Q: What does HSE12s give for a sheet of W2Mo3S4Se6 (Cm) (2 layers)?
A: The calculated smallest direct gap is 1.825 eV.

Q: What does HISS give for the (100) surface plane of InAl4P5 (indium aluminum phosphide) (No. 82) (8.8 Å thick film)?
A: The calculated smallest direct gap is 1.317 eV.

Task: estimate the r2SCAN+D3(BJ)-ATM result for Hf2CN4 (P-3m1).
Answer: calculated smallest direct gap 3.096 eV

Task: estimate the DFT-r2SCAN result for a film, in (010) orientation, of Pb3Sn2Se5 (lead tin selenide) (slab thickness ca. 9 Å, Miller indices {100} in the underlying cubic lattice, Mg substitution at the outermost Sn positions).
Answer: calculated smallest direct gap 0.713 eV

Q: What does DFT-HSE06 give for the (11-20) surface plane of MgZn2SSe2 (No. 156) (6.0 Å thick film)?
A: The calculated smallest direct gap is 3.305 eV.

Q: What does N12-SX give for the (100) surface of Cs2CdAsH (P21/m) (21.7 Å film)?
A: The calculated smallest direct gap is 1.378 eV.

Task: estimate the DFT-HSE06 result for the (11-20) surface of NaHS (R3m) (6.6 Å film).
Answer: calculated smallest direct gap 4.102 eV

Task: estimate the DFT-HSE06 result for the (10-10) surface plane of CaZnO2 (calcium zinc oxide) (No. 152) (11.0 Å thick film).
Answer: calculated smallest direct gap 3.771 eV